DFT results

When a substrate-free ZrO2 film with a thickness of 6 cation layers, cut parallel to the (100) plane of the polar Pca21 crystal (clean slab at +3% equibiaxial strain, polar axis along [001]) is calculated with r²SCAN+rVV10 (remark: not checked against measurements; it may have no barrier to the lower form; only metastable), the mean bond length in cation layer 1 (counted from the face with the higher vacuum level) is 2.056 Å, the mean bond length in cation layer 2 (counted from the face with the higher vacuum level) is 2.121 Å, the mean bond length in cation layer 3 (counted from the face with the higher vacuum level) is 2.157 Å, the mean bond length in cation layer 4 (counted from the face with the higher vacuum level) is 2.168 Å, the mean bond length in cation layer 5 (counted from the face with the higher vacuum level) is 2.155 Å and the mean bond length in cation layer 6 (counted from the face with the higher vacuum level) is 2.066 Å.